Calculated properties

- Hf diffusion along the Σ7 (21-30)[0001] symmetric tilt grain boundary in hcp Ru: r2SCAN (remark: this method missed its lab check) energy of the substitutional Hf above the most stable state of Hf there 0.00 eV, energy of the pair of substitutional Hf and a vacancy on Ru sites above the most stable state of Hf there 1.20 eV, energy of the Hf interstitial or interstitialcy above the most stable state of Hf there 0.97 eV